Computed values

gaseous RuCl3⁻, quintet, anion of: ruthenium trichloride
functional: ωB97X-D3(BJ)
zero-point energy: 0.071 eV

Ru (ruthenium metal) [P6_3/mmc], (0001) equi-biaxial tensile straining with free Poisson relaxation perpendicular to the plane
functional: r²SCAN
volume change (at 0.8% biaxial strain): 1.2 %
volume change (at 2% biaxial strain): 2.9 %
volume change (at 4% biaxial strain): 5.8 %
volume change (at 6% biaxial strain): 8.6 %
volume change (at 8% biaxial strain): 11.2 %
volume change (at 10% biaxial strain): 13.6 %

a single Ni adatom on Ni(111) under 1.5% of biaxial tension
functional: transition-state theory on RPBE
remark: not checked against measurements; only a scale, as the barrier is under 3 kT
rate per path of hopping in the easiest direction (100 °C): 1.2e+11 s⁻¹
rate per path of hopping in the easiest direction (250 °C): 2.8e+11 s⁻¹
rate per path of hopping in the easiest direction (400 °C): 4.5e+11 s⁻¹

gaseous CH2OH, name: hydroxymethyl radical
functional: CCSD(T)//ωB97X-D3(BJ)
remark: the ion is at best metastable
adiabatic electron affinity: -0.20 eV

diamond cubic elemental silicon, defect pair of a S substitutional and a Sn substitutional (SSi–SnSi), N↑ − N↓ equivalent to 1 μB at q = +1 and 0 μB at q = 0
functional: DD-r²SCAN
remark: such values missed their lab check
vertical emission energy if radiative (electron capture at charge +1): 0.21 eV
vertical photoionization energy (electron release from charge 0): 0.25 eV
vertical emission energy if radiative (hole capture at charge 0): 0.90 eV
vertical photoionization energy (hole release from charge +1): 0.94 eV

one Li atom on free-standing monolayer 1H-WS2 with two neighbouring S vacancies in the upper face, where it lands from above
functional: r²SCAN+rVV10
Bader charge of Li: 0.91 e
Hirshfeld moment of Li: 0.01 μB
net spin moment: 1 μB
shortest Li-W distance: 2.89 Å

a free-standing (110) film of 6 cation layers cut from tetragonal (P42/nmc) ZrO2, indexed on a 3.6 × 3.6 × 5.2 Å cell, at -3% biaxial strain, bare
functional: HSE06 on r²SCAN+rVV10 geometries
remark: not checked against measurements; it may have no barrier to the lower form; only metastable; the k-mesh can miss a band edge
ionisation energy (mean of both faces): 8.59 eV
electron affinity (mean of both faces): 3.50 eV
calculated band gap (counting any surface states): 5.09 eV

interstitial H in a non-crystalline In-Ga-Zn mixed oxide (In:Ga:Zn = 2:1:3 by moles of metal), mean over 5 sites with 3 Zn around the hydroxyl's O, Fermi level at the conduction band minimum, against ½H2
functional: HSE06
remark: a learned potential made the glass; not checked against measurements
formation energy (charge +1): -0.91 eV

amorphous TiO2 with 4.1 OH per 100 Å² of surface, reaction MoCl5 → MoCl4* + Cl* at a full inhibitor layer of acetylacetone (enol) (bound by Hacac + OH* → C5H7O2* + H2O; 2.0 per nm²), 1.46 nm² supercell, gas pressure 10 Pa
functional: transition-state theory on HSE06-D3(BJ)//r²SCAN+rVV10
remark: not checked against measurements; from a constrained structure, not a true saddle; in the adsorbed product the ligand only bridges to the surface; one patch of a glass that a learned potential made; the product can fall back, so it assumes a further step that takes 1 s; the top may be a constrained point on the way into the layer; with estimated vibrations
log10 of the net rate per site in s⁻¹, ignoring competing reactions (250 °C): -1.0
log10 of the net rate per site in s⁻¹, ignoring competing reactions (400 °C): -3.9
log10 of the net rate per site in s⁻¹, ignoring competing reactions (550 °C): -5.8

a shorted capacitor of polar (Pca21) Hf0.5Zr0.5O2 (001) between Cu(110) electrodes, 8 cation planes thick, ordered alloy, fcc Cu strained to fit the film, abrupt single-domain model, polarization counted from cubic fluorite
functional: r²SCAN+rVV10
remark: the same calculation in HSE06 missed its lab check
electron barrier (interface that the polarization points away from): 1.91 eV
electron barrier (interface that the polarization points toward): 2.05 eV
hole barrier (interface that the polarization points away from): 2.69 eV
hole barrier (interface that the polarization points toward): 2.55 eV

NiScGe [Pnma], r2SCAN-relaxed structure, b < a < c
functional: r²SCAN + spin-orbit coupling
product ρλ of resistivity and mean free path (constant mean free path, along a): 20.1 ×10⁻¹⁶ Ω m²
product ρλ of resistivity and mean free path (constant mean free path, along b): 10.4 ×10⁻¹⁶ Ω m²
product ρλ of resistivity and mean free path (constant mean free path, along c): 30.8 ×10⁻¹⁶ Ω m²
product ρλ of resistivity and mean free path (constant mean free path, from the conductivity's mean over directions): 16.8 ×10⁻¹⁶ Ω m²

amorphous In-Ga-Zn oxide (In:Ga:Zn = 1:3:6), H atom (neighbours Zn at 1.66 Å (which has 3 O), Zn at 1.73 Å (3 O); nearest O at 2.52 and 2.53 Å) at interstitial H (charge 0; as H on metal; nearest metals Zn at 1.7 Å, Zn at 1.7 Å, Zn at 2.8 Å, Zn at 3.0 Å and Zn at 3.1 Å)
functional: HSE06 on r²SCAN geometries
remark: a learned potential made the glass; the structure isn't a minimum in HSE06; this form is never the stable one in HSE06
isotropic ¹H hyperfine coupling: 522 MHz
principal ¹H hyperfine value (smallest in size): 521 MHz
principal ¹H hyperfine value (middle in size): 521 MHz
principal ¹H hyperfine value (largest in size): 524 MHz

isolated neutral Cu–In atom pair, positive sign corresponds to δ+ on In, lowest electronic state obtained
functional: scalar-relativistic r²SCAN
dipole moment (1.3 Å apart): 0.50 D
dipole moment (1.4 Å apart): 0.45 D
dipole moment (1.5 Å apart): 0.33 D
dipole moment (1.6 Å apart): 0.24 D
dipole moment (1.8 Å apart): 0.12 D
dipole moment (2 Å apart): 0.19 D

Mo(110) surface with a 1/2 ML (2×1) oxygen overlayer in threefold sites, surface Mo atom (bonded to O and 10 Mo, and to Cl of the adsorbate; 1.1 Å below the adsorbate-free surface's top heavy atom; one of 3 alike) beside intact adsorbed TiCl4, surface coverage 0.89 nm⁻²
functional: PBEsol ΔSCF on r²SCAN+rVV10 geometries
remark: its lab check passed, but had no case like this; partly dissociated, with a bond stretched by over 18%; at best metastable, as a reacted form is lower
core-level Mo 3d5/2 binding energy (from the Fermi level, calibrated to one measured line): 228.05 eV
core-level Mo 3d5/2 binding-energy shift (relative to the substrate's own line): 0.15 eV

θ-aluminium oxide [C2/m], defect pair of the Al vacancy and the O vacancy (VAl–VO), charge: -2 e, spin: 1/2, sites: Al (CN 4, avg. Al–O 1.77 Å) and O (CN 3, avg. O–Al 1.83 Å), point group: ~Cs
functional: HSE06
net spin on all the Al atoms: 0.65 electrons
net spin on all the O atoms: 0.35 electrons

C54 TiGe2 [Fddd], with a the shortest axis and c the longest
functional: RPBE + Boltzmann transport
remark: the same calculation in r2SCAN missed its lab check
phonon-limited resistivity at 373 K (along a): 19.4 μΩ cm
phonon-limited resistivity at 373 K (along b): 23.0 μΩ cm
phonon-limited resistivity at 373 K (along c): 20.2 μΩ cm
phonon-limited resistivity at 373 K (averaged over directions): 20.7 μΩ cm

3-layer WS2 with AbA CaC AcA stacking, atomic planes listed from the bottom, A/B/C for anions and a/b/c for cations
functional: rev-vdW-DF2
remark: not checked against measurements
spacing between the facing atomic planes of layers 1 and 2 (from the bottom): 3.051 Å
spacing between the facing atomic planes of layers 2 and 3 (from the bottom): 3.056 Å

gas-phase dissociative ionization e⁻ + InMeF2 → InMeF + F⁺ + 2 e⁻
functional: ωB97M-V//ωB97X-D3(BJ)
remark: not checked against measurements
thermochemical threshold energy at 0 K: 22.22 eV

NiAl3 [Pnma], single Al self-diffusion hop by the vacancy mechanism, 4c → 8d migration on the Al sublattice, jump length 2.78 Å, Δr = (0.16, 0.19, 0.45) in reduced coordinates
functional: r²SCAN
remark: not checked against measurements
energy barrier: 0.45 eV
energy barrier of the reverse jump: 0.56 eV

gas-phase reaction AlH3(NMe3) + NH3 → AlH2(NH2)(NMe3) + H2
functional: ωB97M-V//PBE0-D3(BJ)
remark: not checked against measurements
reaction enthalpy at 298 K: -66.4 kJ/mol
Gibbs energy of reaction at 298 K and 1 bar: -60 kJ/mol
Gibbs energy of reaction at 500 K and 1 bar: -56 kJ/mol
Gibbs energy of reaction at 700 K and 1 bar: -54 kJ/mol

H2O2(ads) on Ir(111)
functional: r²SCAN+rVV10//rev-vdW-DF2
remark: the same calculation in rev-vdW-DF2 missed its lab check
adsorption energy (negative if bound): -0.84 eV
formation energy (against H2O(g) and H2(g)): 2.79 eV

reaction CHF2CHF2(g) + e⁻ → CHF2⁺(g) + CHF2(g) + 2e⁻, parent molecule: 1,1,2,2-tetrafluoroethane
functional: PBE0-D3(BJ)//ωB97X-D3(BJ)
thermochemical threshold energy at 0 K: 12.57 eV

the gas-phase dissociation AlH2Et → AlHEt + H
functional: B2GP-PLYP-D3(BJ)//ωB97X-D3(BJ)
remark: not checked against measurements
bond dissociation energy at 0 K: 3.51 eV

bare CoSi2(111) slab whose topmost trilayer is Si–Co–Si, surface Co atom (bonded to H and 7 Si; 0.5 Å below the adsorbate-free surface's top heavy atom) beside reacted HI (split into I (on Co and Si) and H (on Co)), surface coverage 0.91 nm⁻²
functional: RPBE ΔSCF on r²SCAN+rVV10 geometries
remark: its lab check passed, but had no case like this; its calibration, in a metal, may not carry over; other products may be lower
core-level Co 2p3/2 binding energy (from the Fermi level, calibrated to one measured line): 778.56 eV